crystal  system  theory  remark  result
amorphous indium gallium oxide with an atomic In:Ga ratio of 2:1  O atom (bonded to 2 In and 2 Ga; 2.70 Å from the defect) at an O vacancy holding one H (charge -1; as H on metal; the missing O was bonded to 1 In and 2 Ga; nearest metals In at 1.5 Å, Ga at 2.1 Å, Ga at 2.1 Å, In at 3.2 Å and Ga at 3.4 Å)  r²SCAN  such values missed their lab check; a learned potential made the glass; the structure isn't a minimum in HSE06; it may ionize in a larger cell; metals trap two of the electrons, and in HSE06 such forms are almost never as stable as charge +1  oxygen-17 quadrupolar coupling C_Q 1.60 MHz; quadrupole asymmetry parameter η 0.79
amorphous oxide with a metal composition of In:Ga:Zn = 1:2:1  O atom (bonded to 1 In and 3 Ga at 1.88 to 2.38 Å), defect-free, quenched sample 7  r²SCAN with semicore states  such values missed their lab check; a learned potential made the glass  oxygen-17 quadrupolar coupling C_Q 2.21 MHz
amorphous oxide with a metal composition of In:Ga:Zn = 4:2:3  O atom (bonded to 3 In and 1 Zn; 2.92 Å from the defect) at an O vacancy (charge +2; the missing O was bonded to 4 In; nearest metals In at 2.3 Å, In at 2.5 Å, In at 2.6 Å, Zn at 3.2 Å and In at 3.4 Å)  HSE06 on r²SCAN geometries  such values missed their lab check; a learned potential made the glass  oxygen-17 quadrupolar coupling C_Q 2.01 MHz
amorphous oxide with a metal composition of In:Ga:Zn = 2:1:2  O atom (bonded to 2 In and 1 Zn; 3.31 Å from the defect) at interstitial H (charge +1; as a hydroxyl; nearest metals In at 2.5 Å, In at 2.5 Å, In at 2.7 Å, Zn at 3.0 Å and In at 3.3 Å)  r²SCAN  such values missed their lab check; a learned potential made the glass; the sign means little, as η is near 1  oxygen-17 quadrupolar coupling C_Q 4.90 MHz; quadrupole asymmetry parameter η 0.97
amorphous oxide with a metal composition of In:Ga:Zn = 1:1:2  O atom (neighbours Ga at 1.91 Å (which has 4 O), Zn at 1.94 Å (4 O), Zn at 1.99 Å (3 O), Zn at 2.13 Å (4 O); 2.28 Å from the defect) at an O vacancy (charge +2; the missing O was bonded to 1 Ga and 3 Zn; nearest metals Zn at 2.2 Å, Zn at 2.3 Å, Zn at 2.3 Å, Ga at 2.7 Å and Zn at 3.2 Å)  r²SCAN  such values missed their lab check; a learned potential made the glass; the sign means little, as η is near 1  oxygen-17 quadrupolar coupling C_Q 2.07 MHz; quadrupole asymmetry parameter η 0.84
amorphous gallium zinc oxide with an atomic Ga:Zn ratio of 2:1  O atom (neighbours Ga at 1.83 Å (which has 4 O), Ga at 1.84 Å (4 O), Zn at 1.94 Å (4 O); 2.25 Å from the defect) at an O vacancy (charge 0; the missing O was bonded to 2 Ga and 1 Zn; nearest metals Ga at 1.4 Å, Ga at 1.7 Å, Zn at 2.3 Å, Ga at 3.1 Å and Ga at 3.1 Å)  r²SCAN  such values missed their lab check; a learned potential made the glass  oxygen-17 quadrupolar coupling C_Q 5.65 MHz; quadrupole asymmetry parameter η 0.47
amorphous indium gallium oxide with an atomic In:Ga ratio of 1:1  O atom (bonded to 1 In and 2 Ga; 2.96 Å from the defect) at an O vacancy holding one H (charge +1; as H on metal; the missing O was bonded to 1 In and 2 Ga; nearest metals Ga at 1.9 Å, In at 2.3 Å, Ga at 2.8 Å, In at 3.5 Å and In at 3.6 Å)  LAK on r²SCAN geometries  such values missed their lab check; a learned potential made the glass  oxygen-17 quadrupolar coupling C_Q 3.44 MHz
amorphous indium zinc oxide with an atomic In:Zn ratio of 1:3  O atom (bonded to 4 Zn; 3.18 Å from the defect) at an O vacancy holding two H (charge +2; as one H on metal and a hydroxyl; the missing O was bonded to 4 Zn; nearest metals Zn at 1.9 Å, Zn at 1.9 Å, Zn at 2.1 Å, Zn at 3.2 Å and Zn at 3.4 Å)  LAK on r²SCAN geometries  such values missed their lab check; a learned potential made the glass  oxygen-17 quadrupolar coupling C_Q -2.60 MHz
amorphous oxide with a metal composition of In:Ga:Zn = 3:2:1  O atom (bonded to 3 In and 1 Ga; 3.99 Å from the defect) at interstitial H (charge +1; as a hydroxyl; nearest metals Ga at 2.3 Å, Zn at 2.5 Å, Ga at 2.7 Å, In at 2.7 Å and Ga at 3.0 Å)  LAK on r²SCAN geometries  such values missed their lab check; a learned potential made the glass  oxygen-17 quadrupolar coupling C_Q 2.81 MHz
In2O3 in the amorphous phase  O atom (bonded to 4 In; 2.85 Å from the defect) at interstitial H (charge -1; as a hydroxyl; nearest metals In at 2.4 Å, In at 2.5 Å, In at 2.7 Å, In at 2.9 Å and In at 2.9 Å)  r²SCAN  such values missed their lab check; a learned potential made the glass; it may ionize in a larger cell; metals trap two of the electrons, and in HSE06 such forms are almost never as stable as charge +1; includes a lasting rearrangement of the glass  oxygen-17 quadrupolar coupling C_Q 2.35 MHz; quadrupole asymmetry parameter η 0.31
amorphous indium gallium oxide with an atomic In:Ga ratio of 1:2  O atom (bonded to 1 In and 2 Ga at 1.83 to 2.20 Å), defect-free, quenched sample 4  r²SCAN with semicore states  such values missed their lab check; a learned potential made the glass  oxygen-17 quadrupolar coupling C_Q 4.34 MHz
amorphous In-Ga oxide (In:Ga = 1:5)  O atom (bonded to 1 In and 2 Ga; 2.39 Å from the defect) at an O vacancy (charge 0; the missing O was bonded to 1 In and 2 Ga; nearest metals Ga at 1.5 Å, In at 1.8 Å, Ga at 2.3 Å, Ga at 3.2 Å and Ga at 3.4 Å)  r²SCAN  such values missed their lab check; a learned potential made the glass  oxygen-17 quadrupolar coupling C_Q 5.55 MHz; quadrupole asymmetry parameter η 0.62
Ga2O3 in the amorphous phase  O atom (bonded to 3 Ga at 1.83 to 1.92 Å) (the higher in coupling of 2 such), defect-free, quenched sample 5  r²SCAN with semicore states  such values missed their lab check; a learned potential made the glass  oxygen-17 quadrupolar coupling C_Q 6.24 MHz
amorphous oxide with a metal composition of In:Ga:Zn = 1:3:6  O atom (bonded to 1 In, 2 Ga and 1 Zn; 3.63 Å from the defect) at interstitial H (charge -1; as H on metal; nearest metals Zn at 1.7 Å, Zn at 1.7 Å, Ga at 2.9 Å, Zn at 3.1 Å and Ga at 3.4 Å)  r²SCAN  such values missed their lab check; a learned potential made the glass; usually not the lowest form at this charge  oxygen-17 quadrupolar coupling C_Q -2.11 MHz; quadrupole asymmetry parameter η 0.71
amorphous oxide with a metal composition of In:Ga:Zn = 5:1:6  O atom (bonded to 3 In and 1 Zn; 2.51 Å from the defect) at an O vacancy (charge +2; the missing O was bonded to 3 In; nearest metals In at 2.1 Å, In at 2.3 Å, In at 2.4 Å, In at 3.0 Å and In at 3.2 Å)  HSE06 on r²SCAN geometries  such values missed their lab check; a learned potential made the glass  oxygen-17 quadrupolar coupling C_Q 2.15 MHz
amorphous gallium zinc oxide with an atomic Ga:Zn ratio of 1:5  O atom (bonded to 3 Zn; 2.68 Å from the defect) at interstitial H (charge -1; as H on metal; nearest metals Zn at 1.7 Å, Ga at 1.8 Å, Zn at 2.2 Å, Zn at 3.0 Å and Zn at 3.1 Å)  LAK on r²SCAN geometries  such values missed their lab check; a learned potential made the glass; usually not the lowest form at this charge  oxygen-17 quadrupolar coupling C_Q 5.47 MHz